Simulation summary

compound, symmetry, case, functional, remark, γ_surf [J m-2]
ZrTe (zirconium telluride), "P-6m2, hexagonal", "(11-20) surface, 7.6 Å thick", DFT (PBEsol), doubtful: it includes the strain energy of another functional's geometry, 1.21
Mg2ZnO3 (magnesium zinc oxide), "Immm, orthorhombic", "(001) surface, 18.2 Å thick", r2SCAN meta-GGA, doubtful: it includes the strain energy of another functional's geometry, 2.30
Pt2InAs, Pmn21, "(100) surface, 5.6 Å film", DFT (PBEsol), -, 1.26
CaZn2Sb2 (calcium zinc antimonide), "P-3m1, trigonal", "(11-20) surface, 8.7 Å thick", DFT (PBE), doubtful: it includes the strain energy of another functional's geometry, 0.40
ordered Cd0.5Zn0.5S(11-20) surface, "R3m, rhombohedral", 6.0 Å thick, PET-OMat-S (machine-learned potential), -, 0.36
NbWSi4, C2/m, "(100) surface, 8.0 Å film", DFT (PBE), -, 2.04
Nb3AsP2(010) surface, "Imm2, orthorhombic", 5.1 Å thick, AM05, doubtful: it includes the strain energy of another functional's geometry, 2.71
Ni-Ag-In compound NiAgIn3, "P3m1, trigonal", "(11-20) surface, 4.6 Å thick", DFT (PBE), -, 0.59